Computed values

formula, space group, system, theory, remark, result
4H-SiC, -, "Fe(i), 4H polytype, neutral, 2 unpaired electrons, 1e20 defects/cm³, 300 K, relaxation-time approximation", PBEsol (partly with r2SCAN force constants) + T-matrix and Boltzmann transport, "the same calculation in r2SCAN missed its lab check; leaves out scattering by the defect's spin or reorientation; from a small supercell, whose images affect the defect strongly; rough, as its distortion may be an artifact of one k-point", phonon frequency (below which 50% of the heat is carried) 2.3 THz; phonon mean free path (below which 50% of the heat is carried) 1700 nm
low-density amorphous InGaZnO4 (5.24 g/cm³), -, "O atom (bonded to 1 Ga and 2 Zn at 1.88 to 2.01 Å), pristine, quenched model 2", LAK on r2SCAN geometries, such values missed their lab check; a learned potential made the glass, quadrupole coupling C_Q of ¹⁷O 3.00 MHz
amorphous phase of In-Ga-Zn-O with 5:1:6 cation stoichiometry, -, "Ga atom (neighbours O at 1.86, 1.87 and 1.88 Å; nearest metal Zn at 2.79 Å; 1.86 Å from the defect) with the most spin in its sphere at an O vacancy (charge +1; the missing O was bonded to 1 In, 1 Ga and 1 Zn; nearest metals Zn at 1.7 Å, Ga at 1.9 Å, In at 2.7 Å, Zn at 3.3 Å and Zn at 3.3 Å)", HSE06 on r2SCAN geometries, a learned potential made the glass; it may ionize in a larger cell; this form is never the stable one in HSE06, net s spin on the atom (in its PAW sphere) 0.085 electrons; net p spin on the atom (in its PAW sphere) 0.094 electrons; net d spin on the atom (in its PAW sphere) 0.010 electrons
"Si(100)-(2×1), with one OH and one H on each dimer, and every OH on the same side of the row", -, "intact adsorbed SiMe3(NMe2), coverage 0.85 per nm²", r2SCAN on r2SCAN+rVV10 geometries, -, shift of the vacuum level by the adsorbate (relative to the adsorbate-free surface) -0.50 eV
Si3H8* → SiH3SiHSiH3* + H* on the Si-terminated tetragonal MoSi2(112) surface, -, -, r2SCAN+rVV10//rev-vdW-DF2, the same calculation in rev-vdW-DF2 missed its lab check, activation barrier from the adsorbed reactant 0.33 eV; energy of the transition state relative to the gas-phase reactant -0.19 eV
amorphous In-Ga-O with In:Ga = 3:1, -, O atom (of those within 4 Å) whose 1s level changes most at an O vacancy (charge +2), r²SCAN, such values missed their lab check; a learned potential made the glass; some sites include a lasting rearrangement of the glass, size of the quadrupole coupling C_Q of ¹⁷O (mean over 16 sites) 3.68 MHz; size of the quadrupole coupling C_Q of ¹⁷O (lowest of 16 sites) 1.80 MHz; size of the quadrupole coupling C_Q of ¹⁷O (highest of 16 sites) 5.99 MHz; scatter (1σ) of the size of the quadrupole coupling C_Q of ¹⁷O (over 16 sites) 1.37 MHz; size of the quadrupole coupling C_Q of ¹⁷O (mean over the 5 sites where it's bonded to 2 In and 1 Ga) 4.78 MHz; size of the quadrupole coupling C_Q of ¹⁷O (mean over the 4 sites where it's bonded to 3 In and 1 Ga) 2.33 MHz
4H-SiC with SiO2 films on its polar faces (model 4), -, C atom (bonded to 4 Si at 1.88 to 1.90 Å; 6.4 Å into the 4H-SiC from the interface at the Si face (0001) of 4H-SiC) in a stack, HSE06 ΔSCF, atoms' shifts narrowly missed their lab check; one small model of the interface, core-level C 1s binding-energy shift (relative to the mean line inside the 4H-SiC) 0.00 eV
N2H4 on Mo(110) precovered with 1.7 ethylbenzene molecules per nm², -, "1.75 nm² cell, PhEt: ethylbenzene", rev-vdW-DF2, the search may have missed a lower arrangement of the layer, shortest bond from adsorbate N to surface Mo 2.31 Å; longest N-H bond length within the adsorbate 1.04 Å; N-N bond length within the adsorbate 1.46 Å
neutral aqueous hydrolysis of In(OH)2(H2O)–AsH2 (a cluster mimicking InAs) at the In–As bond, -, "neat H₂O, hydrolytic route, 3 added explicit H₂O", PBE0-D3(BJ)/SMD//B3LYP-D4, "this method missed its lab check; the change with temperature is unreliable; the metal has fewer neighbors than in many solids, so may react far more easily than its film; the metal may hold too few waters; ωB97M-V's barriers on metals are below measured ones", "log10 of the Eyring rate per bond in s⁻¹ (80 °C, in pure water) -0.5; log10 of the Eyring rate per bond in s⁻¹ (160 °C, in pure water) 0.2"
the reaction CH3CH* → CH3C* + H* on N-terminated ε-TaN(10-11), -, -, optB88-vdW//rev-vdW-DF2, the same calculation in rev-vdW-DF2 missed its lab check, activation barrier from the adsorbed reactant 0.39 eV
m-HfO2, -, "(H(i) + N(O)) complex, charge -1, spin 1/2, on the O site with 3 Hf at a mean 2.08 Å, about C1 symmetry, nucleus: Hf with 6 O at 2.11 to 2.25 Å, 1 N at 2.15 Å and 1 H at 2.39 Å, with the most spin", r2SCAN on HSE06 geometries, "hardly checked against measurements for such a metal; this charge is never the stable one; the orbital term is left out, and may be large; the isotropic part lacks core polarization", isotropic ¹⁷⁷Hf hyperfine coupling a -25.9 MHz; axial ¹⁷⁷Hf hyperfine coupling b (A∥ = a + 2b) 4.52 MHz
monoclinic HfZrO4, Pc, "La(Zr), polar orthorhombic phase, Hf and Zr in alternate (001) planes, charge 0, spin 1/2, about C1 symmetry, nucleus: Zr with 7 O at 2.02 to 2.28 Å, 2.12 Å from the atom with the most spin", HSE, "a lower, rearranged state exists; the isotropic part lacks core polarization", axial ⁹¹Zr hyperfine coupling b (A∥ = a + 2b) -0.81 MHz
OH-terminated amorphous Al2O3 (7.2 OH nm⁻²), -, "reaction [C3H7O]* + MoO2Cl2 → Cl* + [C3H7O]MoO2Cl at a full inhibitor layer of isopropanol (bound by iPrOH + OH* → C3H7O* + H2O; 3.6 per nm²), 1.11 nm² supercell", rev-vdW-DF2//r2SCAN+rVV10, not checked against measurements; one patch of a glass that a learned potential made; the slab has a lower form, reaction energy (from the separated reactants to the separated products) 0.41 eV
interstitially dissolved N at the Σ3 (111)[1-10] symmetric tilt grain boundary in CsCl-type NiAl, -, solute concentration per unit boundary area: 1.76 nm⁻², r²SCAN, -, "shortest N-Ni distance 1.90 Å; shortest N-Al distance 1.99 Å; Bader charge of the N solute -2.20 e; expansion normal to the boundary, relative to the clean one 0.05 Å"
tetragonal LuOs2Si2, I4/mmm, -, r2SCAN with spin–orbit coupling, not checked against measurements, electron-phonon coupling constant λ 0.425; transport electron-phonon coupling constant λ_tr (along a) 0.451; transport electron-phonon coupling constant λ_tr (along c) 0.467; logarithmic average phonon energy ω_log 15.4 meV
clean W(110), -, "reaction Mo(NtBu)2(NMe2)2 → Mo(NtBu)2(NMe2)* + NMe2* (Mo(NtBu)2(NMe2)2 = bis(tert-butylimido)bis(dimethylamido)molybdenum) at a full inhibitor layer of trimethoxy(propyl)silane (bound by Si(nPr)(OMe)3 → SiC5H13O2* + CH2O* + ½ H2; 2.0 per nm²), less one molecule per cell,, 1.48 nm² supercell", rev-vdW-DF2//r2SCAN+rVV10, not checked against measurements; a higher saddle may lie on the way; an unconfirmed saddle; the reference layer relaxed to a lower form, "transition-state energy (relative to the separated reactants) -0.91 eV; activation barrier (from the adsorbed state) 0.44 eV; shift of the transition-state energy by the inhibitor (inhibited less uninhibited surface, each at its best site) 3.84 eV"
pair of neutral Cs and Lu atoms in vacuum, -, "unrestricted formalism, lowest electronic state obtained", scalar-relativistic r2SCAN, -, expectation value of S² (0.9 Å apart) 0.00; expectation value of S² (1 Å apart) 0.00; expectation value of S² (1.1 Å apart) 0.00; expectation value of S² (1.2 Å apart) 0.00; expectation value of S² (1.3 Å apart) 2.01; expectation value of S² (1.4 Å apart) 1.01
S substituting for Al at the coincidence interface of RuAl(110) with N-terminated TiN(111), -, "one solute atom per 1.64 nm², matched at 13:21 surface cells, rotated by 11.3°, TiN strained by 1.7% and -1.2%", r²SCAN, "this method missed its lab check; an idealized interface, with no sites tried inside the TiN; the host has moments that may be an artifact", Rice-Wang change in the work of separation per solute atom (negative if embrittling) (solute on the TiN fracture surface) 2.62 eV; change in the work of separation per area (solute on the TiN fracture surface) 0.26 J/m²
α-quartz SiO2, P3221, "interstitial O next to interstitial O, charge 0, spin 1, about C1 symmetry, nucleus: Si with 4 O at 1.60 to 1.62 Å, 2.82 Å from the atom with the most spin", r2SCAN on HSE06 geometries, the isotropic part lacks core polarization, isotropic ²⁹Si hyperfine coupling a -0.59 MHz; axial ²⁹Si hyperfine coupling b (A∥ = a + 2b) -0.49 MHz
Co adatom on Pt(111), -, -, GGA-PBEsol, the same calculation in r2SCAN+rVV10 missed its lab check on metal adatoms, adsorption energy from the free atom (negative if bound) -4.478 eV
Al(CH3)2Cl adsorbed on Rh(211), -, -, detailed balance with unit sticking on RPBE//rev-vdW-DF2, "the same calculation in rev-vdW-DF2 missed its lab check on binding energies; some starts fell apart, so it may be short-lived", log10 of the desorption rate constant in s⁻¹ (200 °C) 3.2; log10 of the desorption rate constant in s⁻¹ (300 °C) 5.6; log10 of the desorption rate constant in s⁻¹ (400 °C) 7.2
cubic Ni2CuSn, Fm-3m, geometry optimized at the r²SCAN level, r2SCAN with spin–orbit coupling, the lattice has imaginary phonons at 295 K in one or more functionals, product ρλ of resistivity and mean free path (constant mean free path) 7.12 ×10⁻¹⁶ Ω m²
"Ga- and F-doped o-ZrO2 (Pca2₁), Ga on 6.25% of cation sites and F on 3.12% of anion sites", -, "cell and ions relaxed to zero stress, single Zr30Ga2O62F2 SQS cell", HSE06 on r2SCAN+rVV10 geometries, not checked against measurements, computed band gap (counting any defect levels) 5.58 eV
amorphous Ga-Zn-O with Ga:Zn = 1:5, -, "O vacancy holding two H (charge +1; as two H on metals; the missing O was bonded to 2 Ga and 1 Zn; nearest metals Ga at 1.7 Å, Zn at 1.8 Å, Ga at 2.9 Å, Zn at 3.5 Å and Zn at 3.5 Å)", HSE06 on r2SCAN geometries, not checked against measurements; a learned potential made the glass; this form is never the stable one in HSE06, "standard deviation of the whole ESR pattern from In, Ga and H hyperfine splittings 17.0 mT; standard deviation of the whole ESR pattern from In, Ga and H hyperfine splittings (without the nucleus that adds most) 1.8 mT; participation ratio of the spin (as a share of a cell of about 150 atoms) 0.036"